Computed values

PBE+D3(BJ) run on GaS, sheet finished: formation energy per atom = -0.68 eV/atom
MACE-MPA-0 (machine-learned potential) run on Au2Pd3 [Immm] finished: mean atomic volume = 16.5 Å^3/atom
DFT (PBEsol) run on CuPt-ordered GaP0.5As0.5 finished: hole effective mass (harmonic mean over directions) = 0.138 m_e
DFT (PBE) run on ordered In0.5Ga0.5O, sheet (remark: doubtful) finished: IP = 7.37 eV
PBE+D3(BJ) run on WNbSe2S2 [#187], 2 + 2 superlattice finished: formation energy per atom = -0.88 eV/atom
PBE+D3(BJ) run on InGaSeTe, sheet, two layers, parallel, Se over a hollow finished: theoretical band gap = 0.21 eV
DFT-LDA run on SnSiCS, sheet, two layers, turned 180°, Sn over Sn (remark: doubtful) finished: electron affinity (EA) = 3.73 eV
MACE-MPA-0 (machine-learned potential) run on FePt2Cu [P4/mmm] (remark: not the ground state) finished: mean atomic volume = 14.0 Å^3/atom
PET-OMat-S (machine-learned potential) run on BiMg2Li2As [#11], 4 + 4 superlattice finished: formation energy per atom = -0.50 eV/atom
rev-vdW-DF2 run on MoSeTe, sheet, two layers, turned 180°, Te over Mo finished: a-axis length = 3.419 Å, nearest-neighbor distance averaged over all atoms = 2.606 Å, distance between the outermost atomic planes = 10.29 Å, centre-to-centre interlayer spacing = 6.807 Å
HSE03 run on ScSbSe2Te, sheet (remark: doubtful) finished: IP = 4.87 eV
MEAM (force field) run on NiCo2Fe [#156] finished: mean atomic volume = 11.2 Å^3/atom